Computed values

gaseous TiF(NMe2) (name: (dimethylamido)fluorotitanium) was studied in G0W0@ωB97X-D3(BJ)//ωB97X-D3(BJ) (remark: not checked against measurements), where its electron binding energy of occupied level 7, numbered downward from the highest with degenerate levels taken together equals 13.6 eV, its electron binding energy of occupied level 8, numbered downward from the highest with degenerate levels taken together equals 13.9 eV, its electron binding energy of occupied level 9, numbered downward from the highest with degenerate levels taken together equals 14.2 eV, its electron binding energy of occupied level 10, numbered downward from the highest with degenerate levels taken together equals 15.4 eV, its electron binding energy of occupied level 11, numbered downward from the highest with degenerate levels taken together equals 15.8 eV and its electron binding energy of occupied level 12, numbered downward from the highest with degenerate levels taken together equals 16.1 eV.
Within G0W0@ωB97X-D3(BJ)//ωB97X-D3(BJ), gaseous TaOBr (name: bromooxotantalum) (remark: not checked against measurements; a ground state's spin is unsure) is found to have an electron binding energy of occupied level 7, numbered downward from the highest with degenerate levels taken together of 12.6 eV, an electron binding energy of occupied level 8, numbered downward from the highest with degenerate levels taken together of 13.0 eV, an electron binding energy of occupied level 9, numbered downward from the highest with degenerate levels taken together of 23.8 eV and an electron binding energy of occupied level 10, numbered downward from the highest with degenerate levels taken together of 27.6 eV.
gaseous SiH2Ph (name: dihydrido(phenyl)silicon) was studied in G0W0@ωB97X-D3(BJ)//ωB97X-D3(BJ) (remark: not checked against measurements), where its electron binding energy of occupied level 7, numbered downward from the highest with degenerate levels taken together equals 12.6 eV, its electron binding energy of occupied level 8, numbered downward from the highest with degenerate levels taken together equals 12.8 eV, its electron binding energy of occupied level 9, numbered downward from the highest with degenerate levels taken together equals 13.6 eV, its electron binding energy of occupied level 10, numbered downward from the highest with degenerate levels taken together equals 14.6 eV, its electron binding energy of occupied level 11, numbered downward from the highest with degenerate levels taken together equals 15.2 eV and its electron binding energy of occupied level 12, numbered downward from the highest with degenerate levels taken together equals 15.5 eV.
Within G0W0@ωB97X-D3(BJ)//ωB97X-D3(BJ), gaseous CF3CHF (name: 1,2,2,2-tetrafluoroethyl radical) (remark: not checked against measurements) is found to have an electron binding energy of occupied level 7, numbered downward from the highest with degenerate levels taken together of 18.2 eV, an electron binding energy of occupied level 8, numbered downward from the highest with degenerate levels taken together of 19.0 eV, an electron binding energy of occupied level 9, numbered downward from the highest with degenerate levels taken together of 20.6 eV, an electron binding energy of occupied level 10, numbered downward from the highest with degenerate levels taken together of 20.9 eV, an electron binding energy of occupied level 11, numbered downward from the highest with degenerate levels taken together of 22.9 eV and an electron binding energy of occupied level 12, numbered downward from the highest with degenerate levels taken together of 25.5 eV.
gaseous SnF2Br (name: bromodifluorotin) was studied in G0W0@ωB97X-D3(BJ)//ωB97X-D3(BJ) (remark: not checked against measurements), where its electron binding energy of occupied level 7, numbered downward from the highest with degenerate levels taken together equals 15.0 eV, its electron binding energy of occupied level 8, numbered downward from the highest with degenerate levels taken together equals 15.0 eV, its electron binding energy of occupied level 9, numbered downward from the highest with degenerate levels taken together equals 15.2 eV, its electron binding energy of occupied level 10, numbered downward from the highest with degenerate levels taken together equals 15.3 eV, its electron binding energy of occupied level 11, numbered downward from the highest with degenerate levels taken together equals 15.8 eV and its electron binding energy of occupied level 12, numbered downward from the highest with degenerate levels taken together equals 17.5 eV.
gaseous Pt(CO)3(SMe2) (name: tricarbonyl(dimethyl sulfide)platinum) was studied in G0W0@ωB97X-D3(BJ)//ωB97X-D3(BJ) (remark: not checked against measurements), where its electron binding energy of occupied level 7, numbered downward from the highest with degenerate levels taken together equals 13.5 eV, its electron binding energy of occupied level 8, numbered downward from the highest with degenerate levels taken together equals 15.0 eV, its electron binding energy of occupied level 9, numbered downward from the highest with degenerate levels taken together equals 15.3 eV, its electron binding energy of occupied level 10, numbered downward from the highest with degenerate levels taken together equals 15.5 eV, its electron binding energy of occupied level 11, numbered downward from the highest with degenerate levels taken together equals 15.7 eV and its electron binding energy of occupied level 12, numbered downward from the highest with degenerate levels taken together equals 15.9 eV.
gaseous Ge(OEt)3 (name: triethoxogermanium) was studied in G0W0@ωB97X-D3(BJ)//ωB97X-D3(BJ) (remark: not checked against measurements), where its electron binding energy of occupied level 7, numbered downward from the highest with degenerate levels taken together equals 12.1 eV, its electron binding energy of occupied level 8, numbered downward from the highest with degenerate levels taken together equals 13.2 eV, its electron binding energy of occupied level 9, numbered downward from the highest with degenerate levels taken together equals 13.5 eV, its electron binding energy of occupied level 10, numbered downward from the highest with degenerate levels taken together equals 13.9 eV, its electron binding energy of occupied level 11, numbered downward from the highest with degenerate levels taken together equals 14.1 eV and its electron binding energy of occupied level 12, numbered downward from the highest with degenerate levels taken together equals 14.7 eV.
gaseous SiI(OMe)3 (name: iodotrimethoxysilane) was studied in G0W0@ωB97X-D3(BJ)//ωB97X-D3(BJ), where its electron binding energy of occupied level 7, numbered downward from the highest with degenerate levels taken together equals 15.4 eV, its electron binding energy of occupied level 8, numbered downward from the highest with degenerate levels taken together equals 15.6 eV, its electron binding energy of occupied level 9, numbered downward from the highest with degenerate levels taken together equals 16.0 eV, its electron binding energy of occupied level 10, numbered downward from the highest with degenerate levels taken together equals 16.1 eV, its electron binding energy of occupied level 11, numbered downward from the highest with degenerate levels taken together equals 16.9 eV and its electron binding energy of occupied level 12, numbered downward from the highest with degenerate levels taken together equals 18.2 eV.
Within G0W0@ωB97X-D3(BJ)//ωB97X-D3(BJ), gaseous PhCOOH (name: benzoic acid) is found to have an electron binding energy of occupied level 7, numbered downward from the highest with degenerate levels taken together of 14.3 eV, an electron binding energy of occupied level 8, numbered downward from the highest with degenerate levels taken together of 14.9 eV, an electron binding energy of occupied level 9, numbered downward from the highest with degenerate levels taken together of 15.3 eV, an electron binding energy of occupied level 10, numbered downward from the highest with degenerate levels taken together of 15.6 eV, an electron binding energy of occupied level 11, numbered downward from the highest with degenerate levels taken together of 15.6 eV and an electron binding energy of occupied level 12, numbered downward from the highest with degenerate levels taken together of 16.4 eV.
gaseous Cr(CO)4(PMe3) (name: tetracarbonyl(trimethylphosphine)chromium) was studied in G0W0@ωB97X-D3(BJ)//ωB97X-D3(BJ) (remark: not checked against measurements), where its electron binding energy of occupied level 7, numbered downward from the highest with degenerate levels taken together equals 13.6 eV, its electron binding energy of occupied level 8, numbered downward from the highest with degenerate levels taken together equals 14.2 eV, its electron binding energy of occupied level 9, numbered downward from the highest with degenerate levels taken together equals 14.5 eV, its electron binding energy of occupied level 10, numbered downward from the highest with degenerate levels taken together equals 14.5 eV, its electron binding energy of occupied level 11, numbered downward from the highest with degenerate levels taken together equals 14.6 eV and its electron binding energy of occupied level 12, numbered downward from the highest with degenerate levels taken together equals 14.9 eV.
gaseous SnCl2(OMe) (name: dichloro(methoxo)tin) was studied in G0W0@ωB97X-D3(BJ)//ωB97X-D3(BJ) (remark: not checked against measurements), where its electron binding energy of occupied level 7, numbered downward from the highest with degenerate levels taken together equals 12.3 eV, its electron binding energy of occupied level 8, numbered downward from the highest with degenerate levels taken together equals 12.4 eV, its electron binding energy of occupied level 9, numbered downward from the highest with degenerate levels taken together equals 12.7 eV, its electron binding energy of occupied level 10, numbered downward from the highest with degenerate levels taken together equals 13.0 eV, its electron binding energy of occupied level 11, numbered downward from the highest with degenerate levels taken together equals 13.5 eV and its electron binding energy of occupied level 12, numbered downward from the highest with degenerate levels taken together equals 14.6 eV.
gaseous AsH2(tBu) (name: (tert-butyl)arsine) was studied in G0W0@ωB97X-D3(BJ)//ωB97X-D3(BJ), where its electron binding energy of occupied level 7, numbered downward from the highest with degenerate levels taken together equals 15.3 eV, its electron binding energy of occupied level 8, numbered downward from the highest with degenerate levels taken together equals 15.5 eV and its electron binding energy of occupied level 9, numbered downward from the highest with degenerate levels taken together equals 17.8 eV.